Al diffusion along the coincidence interface of Ru(0001) with Si-terminated 3C-SiC(111), 4:3 lattice match, 30° rotation, strains of 1.4% and 1.4% in SiC by r²SCAN (remark: this method missed its lab check; an idealized interface; metastable, as the host can rebuild around the defect) → change in diffusion activation energy from bulk to boundary (direction of lowest activation energy) -0.96 eV, activation energy of the triple product sδD_gb minus that of bulk diffusion (easiest direction) -1.56 eV
gaseous Fe(CO)4(N2), name: tetracarbonyl(dinitrogen)iron by PBE0-D3(BJ)//ωB97X-D3(BJ) (remark: not checked against measurements) → VDE (fragmented anion, loosely held together) 2.85 eV
aqueous [TeO(HO2)(OH)2]⁻, seesaw, singlet, ligand bound by 1 O, protonated at O; ligand, in any protonation state: peroxide by ωB97M-V/SMD//B3LYP-D4 with no outer waters → highest occupied MO energy -9.141 eV, E(LUMO) (may correspond to a diffuse state) 0.681 eV, implicit solvation energy -302.4 kJ/mol, total dipole moment (COM origin) 7.35 D
regular O site near the HfO2/Si(001) interface, 0.0 Å into the Si from interface 1, the upper (001) face of Si against HfO2, total charge +1, reaction: H in a bond of the channel → H on the interface's O by HISS (remark: one path at one site in one model; an end point may not be fully relaxed; the path dips below its start; the products have a lower arrangement; not checked against measurements) → reaction energy 0.94 eV
Si30C10O55H30 model of organosilicate glass (SiCOH) with a methyl-to-silicon ratio of 1:3, reaction Si-O + HBr → Si-Br + H-O of one molecule with one Si-O bond, a single typical 1.63 Å bond between the attacked Si (bound to 3 O, 1 C) and the leaving O (bound to 2 Si, bond angle 144°) by r2SCAN+rVV10 (remark: the glass is a bond-switching model) → zero-point energy correction to the pre-reaction complex energy (relative to the free gas and the empty glass) 0.05 eV
(-111)-oriented monoclinic HfO2 with a hydroxylated surface holding 2.3 terminal OH, 2.3 bridged OH and 2.3 H2O per square nanometre, N atom (in C12H33HfN4; bonded to 2 C and Hf, and to Hf of the surface) of reacted Hf(NEtMe)4 (turned into C12H33HfN4 (with H from the slab, on Hf and O)), θ = 0.76 nm⁻² by PBEsol ΔSCF on r2SCAN+rVV10 geometries (remark: not checked against measurements; other products may be lower) → change in N 1s binding energy from its value for N bonded to 2 C and one Hf in tetrakis(ethylmethylamido)hafnium(IV) vapour -0.20 eV
aqueous cleavage of the Ti-N bond of Ti(OOH)(OH)2-NHTi(OH)3 (a cluster model of titanium nitride in peroxide) by acid hydrolysis with H3O⁺, explicit solvation by 3 extra waters, 1 molar etchant, hydrolytic mechanism by ωB97M-V/SMD//B3LYP-D4 (remark: this method missed its lab check; includes the metal's uptake of water; the metal may hold too few waters; forms with a further bridge, which can be much lower, were left out) → electronic energy of the pre-reaction complex with respect to the separated reactants -116.9 kJ/mol, transition-state electronic energy for Ti–N bond cleavage relative to separated reactants -85.5 kJ/mol, relative electronic energy of the product complex (separated reactants set to zero) -192.3 kJ/mol
zincblende gallium(III) arsenide [#216], substitutional Zn impurity at the Ga site adjacent to a substitutional Si impurity at the As site (Zn_Ga–Si_As), charge 0, atom: Ga with 1 Si at 2.38 Å and 3 As at 2.46 to 2.50 Å, 2.4 Å from the defect by PBEsol ΔSCF on r2SCAN geometries (remark: such values missed their lab check, which had only other elements; one k-point can split like atoms by about 0.3 eV; less sure, as charge may have moved towards the hole) → Ga 2p core-electron binding energy shift (ΔCEBE) relative to the pristine lattice -0.40 eV